r2SCAN+D3(BJ) predicts that a neutral V_Fr center in cubic FrCdCl3 (Pm-3m) (40-atom cell, from the pure elements) has a formation energy of 6.3 eV. PET-OMat-S (machine-learned potential) predicts that a neutral V_Ga center in monoclinic Sc3GaN4 (C2/m) (32-atom cell, from the pure elements) has a formation energy of 5.0 eV. DFT-HSE06 predicts that a neutral Pt-on-Mg antisite in MgHfPt2Bi2 (Fdd2) (24-atom cell, from the pure elements) (remark: doubtful: it includes the strain energy of another functional's geometry) has a formation energy of 2.5 eV. PET-OMat-S (machine-learned potential) predicts that a neutral V_Ni center (site 3 of 4) in tetragonal Ni9Sn2Sb (I4/mmm) (48-atom cell, from the pure elements) has a formation energy of 0.5 eV. DFT-PBEsol predicts that a neutral V_O center (next to 1 Mn and 2 W) in hübnerite (MnWO4) (24-atom cell, from the pure elements) has a formation energy of 5.2 eV. PET-MAD-S 1.6 (machine-learned potential) gives a neutral La_Rh center in rhombohedral La2Rh3Zn (R-3m) (24-atom cell, from the pure elements) a formation energy of 2.6 eV. AM05 predicts that a neutral Zn_Cd center in monoclinic CdHgZn2S4 (Pm) (32-atom cell, from the pure elements) (remark: doubtful: it includes the strain energy of another functional's geometry) has a formation energy of -0.2 eV. DFT-HSE06 predicts that a neutral V_P center in trigonal Li2BaCaP2 (P-3m1) (54-atom cell, from the pure elements) (remark: doubtful: it includes the strain energy of another functional's geometry) has a formation energy of 4.2 eV.